First-principles data

## SiO₂(101) (α-cristobalite, 4.9 single silanols/nm²), reaction O-Ti(OMe)3* + H2O → O-Ti(OH)(OMe)2* + MeOH (co-reactant's ligand exchange; following O-H* + Ti(OMe)4 → O-Ti(OMe)3* + MeOH; the grafted Ti is bonded to one O and one OH of the surface), 1.63 nm² surface cell
HSE06-D3(BJ)//r2SCAN+rVV10 with a CCSD(T) cluster correction results
remark: r2SCAN+rVV10 missed its lab check on barriers
activation energy E_a measured from the adsorbed state: 0.46 eV
energy of the transition state with respect to the infinitely separated reactants: -0.28 eV
reverse activation barrier E_a,r with respect to the adsorbed products: 0.32 eV
overall activation energy (maximum energy increase from any state to any later state, including desorption): 0.92 eV

## Ge(111):H (1 H per top Ge), etch step (*Ge)3GeH + MeOH(g) → (*Ge)3Ge(OCH3) + H2(g) (MeOH replacing H), 1.25 nm² supercell
HSE06-D3(BJ)//r2SCAN+rVV10 with a CCSD(T) cluster correction results
remark: r2SCAN+rVV10 missed its lab check on barriers
E_a (from the adsorbed state): 1.96 eV
E_TS (relative to separated reactants): 1.76 eV
reverse activation barrier with respect to the adsorbed final state: 1.94 eV
overall activation energy (maximum energy rise from any state to any later state, desorption included): 1.96 eV